Within PBE, ScNi3B2 (scandium nickel boride) (space group P6/mmm) is found to have a magnetic moment of 0.00 μB per atom.
Gd3Bi3O8Cl2 (space group P4mm) was studied in PBE, where its maximum atomic magnetic moment μ_max equals 6.82 μ_B, its spontaneous magnetization equals 0.29 T and its energy of the lowest non-ferromagnetic order relative to the ferromagnetic state equals -3 meV per magnetic atom.
Pd7Ag2Hg3Te4 (palladium silver mercury telluride) (space group P2/m) was studied in r2SCAN+rVV10, where its ΔEf equals -0.25 eV atom⁻¹.
U2Ni3Si6 (uranium nickel silicide) (space group Cmmm) was studied in r2SCAN, where its average volume per atom equals 15.3 Å³/atom.